DFT results

PBEsol on rescaled r2SCAN geometries gives a free-standing 0.85 nm diameter [100] nanowire of CoSi2 [Fm-3m] (24 atoms per repeat, as Co8Si16) (remark: functionals differ widely on its moments) a maximum atomic magnetic moment of 0.00 μ_B.
RPBE on rescaled r2SCAN geometries gives an unsupported nanowire of diameter 1.08 nm with its axis along [100], made of Co1 Si1 [P213, cubic] (38 atoms per repeat, as Co19Si19) (remark: functionals differ widely on its moments) a maximum atomic magnetic moment of 0.83 μ_B, a min. on-site moment μ_min (negative if antiparallel to μ_max) of -0.09 μ_B and a summed site magnetic moments Σm_i per 38-atom cell of 4.96 μ_B.
PBEsol on rescaled r2SCAN geometries gives a free-standing 1.21 nm diameter [2-1-10] nanowire of WC [P-6m2] (32 atoms per repeat, as W16C16) (remark: functionals differ widely on its moments; its moments gain little, and may vanish with more k-points) a maximum atomic magnetic moment of 0.06 μ_B, a min. on-site moment μ_min (negative if antiparallel to μ_max) of 0.00 μ_B and a summed site magnetic moments Σm_i per 32-atom cell of 0.17 μ_B.
RPBE on rescaled r2SCAN geometries gives a free-standing 0.62 nm thick (111) film of Cu [Fm-3m] (3 atomic layers, with 9 O atoms/nm² adsorbed in an ordered layer on the top face) (remark: functionals differ widely on its moments) a maximum atomic magnetic moment of 0.17 μ_B, a min. on-site moment μ_min (negative if antiparallel to μ_max) of 0.00 μ_B and a summed site magnetic moments Σm_i per 7-atom cell of 0.31 μ_B.
PBEsol on rescaled r2SCAN geometries gives a free-standing 1.04 nm diameter [110] nanowire of Mo [Im-3m] (24 atoms per repeat) a maximum atomic magnetic moment of 0.10 μ_B, a min. on-site moment μ_min (negative if antiparallel to μ_max) of -0.01 μ_B and a summed site magnetic moments Σm_i per 24-atom cell of 0.42 μ_B.
r2SCAN predicts that an unsupported 0.66-nm-thick nanosheet with (111) faces, made of Rh [Fm-3m, cubic] (3 atomic layers, with 8 O atoms/nm² adsorbed in an ordered layer on the top face) (remark: magnetic here, unlike the bulk, perhaps spuriously; functionals differ widely on its moments) has a maximum atomic magnetic moment of 0.87 μ_B, a min. on-site moment μ_min (negative if antiparallel to μ_max) of 0.00 μ_B and a summed site magnetic moments Σm_i per 7-atom cell of 3.13 μ_B.
r2SCAN gives an unsupported 0.94-nm-thick nanosheet with (10-10) faces, made of Ru [P63/mmc, hexagonal] (8 atomic layers, both faces Ru-terminated and cut 0.78 Å above the next layer) (remark: magnetic here, unlike the bulk, perhaps spuriously; functionals differ widely on its moments) a maximum atomic magnetic moment of 0.37 μ_B, a min. on-site moment μ_min (negative if antiparallel to μ_max) of -0.04 μ_B and a summed site magnetic moments Σm_i per 8-atom cell of 0.88 μ_B.
RPBE on rescaled PBEsol geometries predicts that a free-standing 0.45 nm diameter [100] nanowire of CoAl [Pm-3m] (4 atoms per repeat, as Al2Co2) has a maximum atomic magnetic moment of 0.72 μ_B, a min. on-site moment μ_min (negative if antiparallel to μ_max) of -0.04 μ_B and a summed site magnetic moments Σm_i per 4-atom cell of 1.36 μ_B.
RPBE on rescaled r2SCAN geometries gives an unsupported nanowire of diameter 0.79 nm with its axis along [100], made of Al3 Ti1 [I4/mmm, tetragonal] (D022 structure, 12 atoms per repeat, as Al9Ti3) a maximum atomic magnetic moment of 1.36 μ_B, a min. on-site moment μ_min (negative if antiparallel to μ_max) of -0.02 μ_B and a summed site magnetic moments Σm_i per 12-atom cell of 2.83 μ_B.
r2SCAN on rescaled PBEsol geometries gives an unsupported nanowire of diameter 0.73 nm with its axis along [111], made of Pt [Fm-3m, cubic] (19 atoms per repeat) a maximum atomic magnetic moment of 0.62 μ_B, a min. on-site moment μ_min (negative if antiparallel to μ_max) of 0.18 μ_B and a summed site magnetic moments Σm_i per 19-atom cell of 4.58 μ_B.
PBEsol on rescaled r2SCAN geometries gives an unsupported 0.73-nm-thick nanosheet with (11-20) faces, made of N1 Ta1 [P-6m2, hexagonal] (5 atomic layers) (remark: functionals differ widely on its moments) a maximum atomic magnetic moment of 0.14 μ_B, a min. on-site moment μ_min (negative if antiparallel to μ_max) of -0.14 μ_B and a summed site magnetic moments Σm_i per 10-atom cell of 0.00 μ_B.
r2SCAN predicts that an unsupported 1.05-nm-thick nanosheet with (110) faces, made of Al1 Ru1 [Pm-3m, cubic] (5 atomic layers, with 7.9 O atoms/nm² adsorbed in an ordered layer on the top face) (remark: magnetic here, unlike the bulk, perhaps spuriously; functionals differ widely on its moments) has a maximum atomic magnetic moment of 0.60 μ_B, a min. on-site moment μ_min (negative if antiparallel to μ_max) of -0.02 μ_B and a summed site magnetic moments Σm_i per 11-atom cell of 1.79 μ_B.